Crystal	Space group	System	Method	Remark	Formation energy from the elements [eV atom⁻¹]
MoRu3Al2	P4/mmm	-	DFT-LDA	doubtful: it includes the strain energy of another functional's geometry	-0.5
SnSTe	Pmc21	-	rev-vdW-DF2	-	-0.3
Sn2SSe3	P2/m	sheet, 1 layer	rev-vdW-DF2	-	-0.3
PbBPO5	P3221	-	TM	doubtful: it includes the strain energy of another functional's geometry	-2.2
Mg2LaAs2	P-3m1	-	MS0	doubtful: it includes the strain energy of another functional's geometry	-1.0
thortveitite-type cobalt pyroarsenate	-	-	hybrid DFT (HSE06)	-	-1.4
Sc2ZrTaNi8Ga4	Imm2	-	DFT (PBEsol)	-	-0.6
Hf2TiSe6	P-31m	-	r²SCAN+rVV10	doubtful: it includes the strain energy of another functional's geometry	-1.5
Ge5Si	P21/m	-	r²SCAN-L	doubtful: it includes the strain energy of another functional's geometry	0.0
Ag4Al5	P-1	-	hybrid DFT (HSE06)	doubtful: it includes the strain energy of another functional's geometry	0.0
PdCo2RhO6	R3	-	DFT (PBEsol)	doubtful: two programs disagree under PBEsol	-0.8
Ta4NbIr5	P4/mmm	-	rev-vdW-DF2	doubtful: it includes the strain energy of another functional's geometry	-0.6